At the r²SCAN+rVV10 level, CsCu$_{2}$OsCl$_{8}$ (space group C2/m) shows a magnetic moment of 0.25 μB/atom.